With GGA-PBEsol, we obtain for Ge2TiSiN4O2 in P1 (remark: doubtful) a hole conductivity effective mass (directional harmonic mean) of 3.621 m_e.

Calculations on ordered Al0.5Ga0.5Sb in Cm with GGA-PBEsol (remark: doubtful: the gap is so narrow that the bands may be inverted) yield a hole conductivity effective mass (directional harmonic mean) of 0.094 m_e.

Calculations on As2Se3 (arsenic triselenide) in C2/m with revPBE+D3(BJ) yield a hole conductivity effective mass (directional harmonic mean) of 0.260 m_e.

With GGA-PBE, we obtain for ordered LuTa0.5Nb0.5O4 in Immm a hole conductivity effective mass (directional harmonic mean) of 3.265 m_e.